DFT results

- HfTi2Al4 (I4/mmm): PBEsol+DMFT largest paramagnetic-state d-shell local moment at long times 0.256 μB, maximum instantaneous local moment of a d shell 1.663 μB, QP mass enhancement 1.177
- tetragonal SrHfO3 (I4/mcm), Na substituting for Sr, 1 in 6: r²SCAN (remark: doubtful: the cell, or its vacuum, may be too small for this result) average distance from the dopant site to its 8 nearest neighbors 2.782 angstrom
- Pb6STe5 (P-1), neutral Pb monovacancy (next to 2 S and 4 Te), 24 atoms per supercell, pure elements as reference: HSE06 (remark: doubtful: it includes the strain energy of another functional's geometry) E_f 2.32 eV
- La3Rh2NiSn3 (10-10) surface (P-62m), 19.4 Å thick: HSE06 (remark: doubtful: it includes the strain energy of another functional's geometry) surface energy γ 1.11 J/m2
- Pd2Te, (001) film, around 12 Å in thickness: PBEsol N(E) within ~0.2 eV of E_F 0.560 states/eV per atom
- Ca9Sn3O2 (P-3m1), substitutional Sr on the Ca site (14-fold site), site fraction 1/18: r2SCAN+D3(BJ) substitution energy E_sub 0.28 eV
- Cu3Au-type VIr3 (311) surface, 5.7 Å thick: LDA (remark: doubtful: it includes the strain energy of another functional's geometry) surface energy γ 4.10 J/m2
- HfNb2IrO8 (Cmmm): PBEsol Debye temperature Θ_D from the average sound velocity 502.1 K